Calculated properties

FeNiO$_6$Te (space group #102) by r2SCAN+U shifted to the HSE06 gap → optical constant n at 589 nm 0.90
Br$_8$MnZn$_2$ (space group #12) by r2SCAN+U+rVV10 shifted to the HSE06 gap → optical constant n at 589 nm 1.10
CoF$_3$ (space group #152) by r2SCAN+U shifted to the HSE06 gap → n$_{⊥c}$ (λ = 589 nm) 1.66, real part of the refractive index for E ∥ c at 589 nm 1.68; vs experimental value: CoF3 (R-3c): refractive index 1.703 (at 589 nm, in the basal plane), refractive index 1.726 (at 589 nm, along c)
CrON (space group C2/m) by r2SCAN shifted to the HSE06 gap → real part of the refractive index at 589 nm with the electric field 34° off the b axis 4.01, principal refractive index at 589 nm (axis inclined 41° to c) 4.27, RI at 589 nm (vibration direction 21° from a) 5.06
Ag3VCl2F6 (space group C2/m) by r2SCAN shifted to the HSE06 gap → optical constant n at 589 nm 1.19
CoF$_6$Rh (space group #2) by r2SCAN+U shifted to the HSE06 gap → RI at 589 nm (vibration direction 44° from a) 1.18, real part of the refractive index at 589 nm with the electric field 44° off the b axis 1.81, principal refractive index at 589 nm (axis inclined 42° to c) 2.17
FeCl2 (space group C2/m) by r2SCAN+U+rVV10 shifted to the HSE06 gap → principal refractive index at 589 nm (axis inclined 6° to c) 1.88, refractive index at 589 nm nearly parallel to a* 1.95, refractive index along the b axis at 589 nm 1.98; vs experimental value: FeCl2 (lawrencite, R-3m): refractive index 1.567 (at 589 nm, in the basal plane)
Na3PuV2S6 (space group C2/m) by r2SCAN shifted to the HSE06 gap → optical constant n at 589 nm 1.28
C$_{28}$H$_{40}$O$_2$ (space group #2) by r2SCAN+rVV10 shifted to the HSE06 gap → optical constant n at 589 nm 3.37
O$_6$Sr$_2$VW (space group #12) by r2SCAN+U shifted to the HSE06 gap → refractive index along c* at a wavelength of 589 nm 1.85, refractive index along the b axis at 589 nm 2.96, n$_a$(589 nm) 3.38
Ba$_3$MgO$_6$Rh (space group #167) by r2SCAN shifted to the HSE06 gap → optical constant n at 589 nm 1.59
HgAsS2Br (space group P21/m) by r2SCAN+rVV10 shifted to the HSE06 gap → optical constant n at 589 nm 2.71
F$_3$OW (space group #12) by r2SCAN+U+rVV10 shifted to the HSE06 gap → optical constant n at 589 nm 1.69
Ag$_5$F$_{12}$In$_2$ (space group #12) by r2SCAN shifted to the HSE06 gap → optical constant n at 589 nm 2.69
Cl$_6$Se$_4$Ta (space group #2) by r2SCAN+rVV10 shifted to the HSE06 gap → RI at 589 nm (vibration direction 27° from a) 1.94, real part of the refractive index at 589 nm with the electric field 27° off the b axis 2.49, principal refractive index at 589 nm (axis inclined 52° to c) 2.66
BaO$_6$PdPt (space group #149) by r2SCAN shifted to the HSE06 gap → optical constant n at 589 nm 0.99